HSEsol run on ZrMnGe, (001) film, about 14 Å thick (on the ordered crystal's own axes) finished: calculated band gap = 0.00 eV
PBEsol run on Hf5TiCo4Li6 [#38] finished: density of states within about 0.4 eV of the Fermi level = 0.750 states/eV per atom, energy of mixing from Hf3Co2Li3 and Ti3Co2Li3 in the P-62m structure = 7.265 meV/atom
rev-vdW-DF2 run on Zr3S2Se4, neutral Se vacancy (VSe) (site 2 of 2) in a sheet, supercell size: 27 atoms finished: work function = 5.16 eV
PBEsol run on TaNb2Al [#123] finished: density of states within about 0.2 eV of the Fermi level = 0.645 states/eV per atom, shear modulus (Hill average) = 72.16 GPa, Young's modulus (Hill average) = 190.3 GPa, elastic constant C11 = 254.3 GPa, elastic constant C12 = 149.4 GPa, elastic constant C13 = 124.0 GPa
HSE03 run on Mg3Zr4 (0001) surface [#176], d_slab = 7.5 Å finished: density of states within about 0.2 eV of the Fermi level = 0.883 states/eV per atom
HSE06 run on Cu2ZnSnS4 [#31], In on the Zn site (InZn), on 1 of 4 sublattice sites (remark: doubtful: it includes the strain energy of another functional's geometry) finished: substitution energy = 1.67 eV
SevenNet-0 (machine-learned potential) run on RuFeP2 [#26] (remark: doubtful: it relaxed to a cell whose proportions differ from the given one's by over 8%) finished: shear modulus (Hill average) = 64.67 GPa, Young's modulus (Hill average) = 175.2 GPa, Poisson's ratio (Hill average) = 0.354, longitudinal speed of sound in a polycrystal = 6.285 km/s, transverse speed of sound in a polycrystal = 2.984 km/s, elastic Debye temperature = 430.5 K
HSE06 run on Ga2Ti2O7 [P21/c], neutral O vacancy (site 1 of 4), 44-atom cell finished: calculated widest gap near the Fermi level = 2.735 eV, calculated gap between filled and empty levels = 2.237 eV
rMS-RPBEl run on MoMnFeAl (110) surface [#216], d_slab = 8.2 Å finished: density of states within about 0.2 eV of the Fermi level = 0.470 states/eV per atom, spin polarisation near the Fermi level = -67.06 %, largest spin moment on one atom = 3.181 μB
PBEsol run on PtAg4 [#166], Zn on the Ag site (ZnAg) (next to 12 Ag), on 1 of 28 sublattice sites finished: density of states within about 0.4 eV of the Fermi level = 0.334 states/eV per atom
PBEsol run on Cd2Hg2STe3 [Pmm2], neutral Hg vacancy (next to 4 Te), 32-atom cell, from the pure elements finished: defect formation energy = 1.73 eV
LDA run on CaFAt [P4/nmm], sheet, 3 layers finished: electron affinity = 3.20 eV
optPBE-vdW run on MgSc2Zn [#123], neutral Sc antisite on the Mg site (ScMg), 32-atom supercell, referenced to the pure elements (remark: doubtful: it includes the strain energy of another functional's geometry) finished: defect formation energy = 0.63 eV
PBEsol run on SrGe2I6, neutral I vacancy (VI) (next to 3 Ge) in a sheet, supercell size: 27 atoms finished: ionization energy = 4.49 eV
HSE06 run on Sc2Ga2AlN5 [R3m] finished: calculated widest gap near the Fermi level = 2.542 eV, calculated gap between filled and empty levels = 2.542 eV
HSE06 run on L21 ZrCo2Al (110) surface, d_slab = 8.5 Å finished: density of states within about 0.2 eV of the Fermi level = 0.218 states/eV per atom, spin polarisation near the Fermi level = 69.52 %, largest spin moment on one atom = 1.541 μB
LDA run on Sn4Zn4Te5Se3 [Cmm2] finished: density of states within about 0.4 eV of the Fermi level = 0.126 states/eV per atom
HSE06 run on A15 Mo3Ge [#223], Mg on the Ge site (MgGe), on 1 of 8 sublattice sites finished: substitution energy = 1.47 eV
TASK run on Li4UO5 [#87], P on the O site (PO) (next to 5 Li and 1 U), on 1 of 20 sublattice sites finished: net spin moment of the cell = 1.003 μB, largest spin moment on one atom = 0.402 μB
PBEsol run on H2MnAsO5 [#15], neutral As vacancy (VAs), supercell size: 36 atoms (remark: not the ground state; doubtful) finished: calculated widest gap near the Fermi level = 0.240 eV
LDA (VWN) run on MoPd2 (0001) surface [#166], d_slab = 13.5 Å finished: density of states within about 0.2 eV of the Fermi level = 1.109 states/eV per atom
r²SCAN+rVV10 run on 1T-TiS2, Rh on the Ti site (RhTi), on 1 of 9 sublattice sites finished: calculated widest gap near the Fermi level = 0.288 eV, calculated gap between filled and empty levels = 0.000 eV; vs observed: undoped TiS2 (CdI2 type, P-3m1): band gap = 0.3 eV (single crystal)
HSE06 run on CsKNa2Te2 [P-3m1], (10-10) surface, 13.9 Å film finished: ionization energy = 4.46 eV
r²SCAN+SOC run on Cu2C2N2SeS [Pm] finished: hole mass (harmonic mean over directions) = 0.662 m_e